Calculated properties

Q: What does DFT-r2SCAN give for Ti3Cu3O (Fd-3m)?
A: The local magnetic moment on Ti is 0.25 μ_B.

Q: What does DFT-r2SCAN give for CaH4P2O8 (P-1)?
A: The hole effective mass at 3° from [10−1] is 19 m0 and the hole effective mass at 25° from [101] is 28 m0.

Q: What does DFT-r2SCAN give for Co2ThAs2 (P4/nmm)?
A: The Fermi-level density of states g(EF) in the presence of SOC is 0.32 per eV per atom.

Q: What does DFT-r2SCAN give for Sn3Zn4AgSr2 (P-4m2)?
A: The volume per atom is 23 Å^3/atom.